DFT results

| Crystal | Space group | System | Method | Remark | Result |
|---|---|---|---|---|---|
| cubic inverse perovskite Ca₃SiO | - | bismuth at the silicon position, 1/7 substitution | PET-OMAD-S (machine-learned potential) | - | substitution energy E_sub -0.9 eV |
| AuNaC₂ | P4/mmm | zinc at the gold position, 1/16 substitution | optB88-vdW | - | calculated maximum gap around the Fermi energy 1.210 eV; calculated energy gap between occupied and unoccupied states 0.000 eV |
| AlGa₇As₂Sb₆ | Pm | neutral antimony-site vacancy (site 5 of 6), vs. pure elements, 32 atoms/cell | HSE | doubtful: it includes the strain energy of another functional's geometry | formation energy 3.1 eV |
| Al₄Ru₅Mn | P4/mmm | - | PET-OMat-S (machine-learned potential) | without LO-TO splitting | highest phonon wavenumber at q = 0 (without LO–TO splitting) 329 cm-1 |
| Fe3Pt2Pd | P4/mmm | - | PET-OMat-S (machine-learned potential) | - | shear modulus (VRH average) 131.2 GPa; Hill-averaged Young's modulus 289.1 GPa; single-crystal elastic constant C11 354.1 GPa; single-crystal elastic constant C12 -20.94 GPa; single-crystal elastic constant C13 57.74 GPa; single-crystal elastic constant C33 201.4 GPa |
| Mo₂WS₆ | Cm | - | SevenNet-l3i5+D3(BJ) (machine-learned potential) | - | mean atomic volume 17 Å³/atom |
| (110)-oriented Al₂Ir₃Mo surface | P4/mmm | 8.1 Å thick film | vdW-DF3-opt1 | - | vacuum work function 5.0 eV |
| CdScCsBr₆ | P312 | sulfur at the bromine position, 1/18 substitution | HSE | - | calculated maximum gap around the Fermi energy 2.041 eV; calculated energy gap between occupied and unoccupied states 1.832 eV; total magnetic moment per cell 1 Bohr magnetons; maximum site-projected spin moment 0.706 Bohr magnetons |
| Al₅NiFe₄ | P4/mmm | - | GGA-PBEsol | - | lowest zone-center optical phonon frequency (negative if imaginary) 111.3 cm-1 |
| Al₂BNAs₂ | Cm | - | GGA-PBEsol | - | mean atomic volume 15 Å³/atom |
| TiPdZn2 | F-43m | (110) surface, 10.8 Å film | rMS-RPBEl | doubtful: it includes the strain energy of another functional's geometry | surface energy 1.6 J/m^2 |
| Hg₂MgS₃ | Cmc2₁ | - | GGA-PBEsol | - | hole effective mass (harmonic mean over directions) 0.300 mₑ; shear modulus (VRH average) 16.11 GPa; Hill-averaged Young's modulus 44.28 GPa; VRH Poisson's ratio 0.374; longitudinal wave speed cL in a polycrystal 3.676 km/s |
| AlNb₂HfC₂ | P6₃/mmc | chromium at the niobium position, 25% Cr-doped | r²SCAN | - | lattice parameter along the a axis 3.152 Å; lattice constant c 18.97 Å; average distance from the dopant site to its 3 nearest neighbors 2.031 Å; change in cell volume per atom -2.068 % |
| Mg₂CaS₃ | Immm | - | PET-OMat-S (machine-learned potential) | - | mean atomic volume 20 Å³/atom |
| Fr₂HCl | R3̄m | neutral francium interstitial, vs. pure elements, 28 atoms/cell | r²SCAN | - | formation energy 2.3 eV |
| Ru₃Mo₂W | P6̄m2 | - | PET-OMat-S (machine-learned potential) | - | compression modulus 260 GPa |
| AgYLaCa | P4mm | - | r²SCAN | - | electronic DOS in a window of about ±0.2 eV centered on the Fermi energy 1.243 states/eV per atom |
| (100)-oriented tetragonal TaAgO₃ surface | - | 5.5 Å thick film | HSE | - | electron affinity 3.1 eV |
| ZnTa₄C₂P | P6̄m2 | indium at the zinc position, 1/4 substitution | r²SCAN | - | substitution energy E_sub -0.2 eV |
| Cd2Mn3O8 | C2/m | - | GGA-PBEsol | not the ground state | magnetization M 0.7 μ_B/atom |
| MoTa₂ZrS₈ | Pmm2 | - | r²SCAN | - | electronic DOS in a window of about ±0.4 eV centered on the Fermi energy 0.354 states/eV per atom; near-EF spin polarization 17.22 %; maximum site-projected spin moment 0.339 Bohr magnetons |
| CdPtLu₄ | F4̄3m | neutral cadmium interstitial, calculated in a cell of 24 atoms | WC | - | total magnetic moment per cell 0.021 Bohr magnetons; maximum site-projected spin moment 0.000 Bohr magnetons |
| Sn₅Sc₂Ge | Amm2 | - | PET-MAD-S 1.6 (machine-learned potential) | - | formation energy from the elements -0.3 eV/atom |
| HfTeHI | R3m | sheet, 1 layer | r2SCAN+D3(BJ) | - | distance between the outermost atomic planes 3.992 Å; lattice parameter along the a axis 3.748 Å |
| Cu₂MgSiS₄ | Pmn2₁ | lutetium at the magnesium position, 1/4 substitution | r²SCAN | - | total magnetic moment per cell 0.996 Bohr magnetons; maximum site-projected spin moment 0.254 Bohr magnetons |
| Zr3FeAl3Si2 | P-62m | (10-10) surface, 5.7 Å film | r²SCAN | - | calculated bandgap energy 0.0 eV |
| cubic MoBaO₃ | - | scandium at the barium position, 25% Sc-doped | PBEsol+U | doubtful: the cell's symmetry or starting geometry may have kept it from a lower structure | electronic DOS in a window of about ±0.4 eV centered on the Fermi energy 0.571 states/eV per atom |
| W5S7Se3 | Cm | - | PET-OMat-S+D3(BJ) (machine-learned potential) | - | mean atomic volume 18 Å³/atom |
| Al₄Cu₂Rh | Cmmm | neutral aluminum-site vacancy (12-fold site), vs. pure elements, 42 atoms/cell | GGA-PBEsol | doubtful | formation energy 2.0 eV |
| NbMn4P2 | P42/mnm | (001) surface, 3.6 Å film | HSE | - | electronic DOS in a window of about ±0.4 eV centered on the Fermi energy 0.679 states/eV per atom |
| Mg3ZnO4 | R3m | Ag substituting for Mg (site 2 of 6), 5.56% Ag | HSE | - | calculated maximum gap around the Fermi energy 2.352 eV; calculated energy gap between occupied and unoccupied states 1.520 eV; total magnetic moment per cell 1 Bohr magnetons; maximum site-projected spin moment 0.410 Bohr magnetons |
| SrV2O6 | C2/m | Y substituting for Sr, 1 in 6 | r²SCAN | - | lattice parameter along the a axis 9.338 Å; lattice constant b 3.645 Å; lattice constant c 7.295 Å; average distance from the dopant site to its 6 nearest neighbors 2.276 Å; change in cell volume per atom -1.798 % |